Computed values

| compound | case | method | remark | result |
|---|---|---|---|---|
| methylated a-SiO2 representing SiOCH, with surface densities of 2.8 nm⁻² for Si-CH3 and 1.4 nm⁻² for OH | reaction MeSH → SMe* + H* (by S-H scission, opening one of the surface's Si-O bonds; MeSH = methanethiol), 1.45 nm² cell | optB88-vdW//r²SCAN+rVV10 | r2SCAN+rVV10 missed its lab check on barriers; one patch of a glass that a learned potential made; the slab may have a lower form | surface reaction barrier starting from the adsorbed state 1.52 eV; E_TS relative to the separated reactants 0.85 eV |
| amorphous multicomponent oxide with In, Ga and Zn cations in a mole ratio of 10:1:1 | In atom (bonded to 6 O; 3.84 Å from the defect) at an O vacancy (charge +2; the missing O was bonded to 3 In and 1 Zn; nearest metals Zn at 2.3 Å, In at 2.3 Å, In at 2.4 Å, In at 2.7 Å and Zn at 3.1 Å) | r2SCAN | not checked against measurements; a learned potential made the glass; without the cell's charged background, about 0.2 eV higher per unit of positive charge; with the core hole its sign may differ | initial-state ΔBE(In 1s) vs. the In mean in the defect-free film 0.28 eV; initial-state contribution to the In 1s binding energy shift, referenced to the same atom with no defect present 0.33 eV |